Calculated properties

## cubic zinc sulfide
DFT-PBEsol results
Voigt–Reuss–Hill shear modulus: 34.95 GPa
Young's modulus (Voigt–Reuss–Hill average): 91.35 GPa
elastic stiffness constant C11: 107.0 GPa
elastic stiffness constant C12: 64.69 GPa
elastic stiffness constant C44: 48.97 GPa
lab value: shear modulus 33 GPa (cubic, 293 K, polycrystal average from single-crystal data), Young's modulus 74.5 GPa (Cleartran), C11 107.9 GPa (cubic, single crystal, 298 K), C12 65 GPa (cubic, single crystal), C44 43.6 GPa (cubic, single crystal)